Calculated properties

## splitting of surface-bound HCOOH into surface-bound COOH and H on the ruthenium (0001) surface already carrying 1.3 ethylcyclopentadienyl ligands per square nanometer, supercell area of 1.59 nm²
harmonic transition-state theory on rev-vdW-DF2 results
remark: this method missed its lab check on clean surfaces' barriers
log₁₀ of the forward rate constant kf (s⁻¹) at 200 °C: 11.6
log₁₀ of the forward rate constant kf (s⁻¹) at 300 °C: 11.7
log₁₀ of the forward rate constant kf (s⁻¹) at 400 °C: 11.8
lg(k_rev/s⁻¹) at 300 °C, site-normalised, unit coverages: 3.5

## scission of surface-bound Mo(CH2CHCHCH2)(CH2CHCCH2) into surface-bound Mo(CH2CHCHCH2) and CH2CHCCH2 on Mo(110)
harmonic transition-state theory on r2SCAN+rVV10//rev-vdW-DF2 results
remark: the same calculation in rev-vdW-DF2 missed its lab check on barriers; the barrier may be far too high, as the path may not begin at the reactant's lowest pose
log₁₀ of the forward rate constant kf (s⁻¹) at 200 °C: -0.1
log₁₀ of the forward rate constant kf (s⁻¹) at 300 °C: 2.4
log₁₀ of the forward rate constant kf (s⁻¹) at 400 °C: 4.2
lg(k_rev/s⁻¹) at 300 °C, site-normalised, unit coverages: -1.2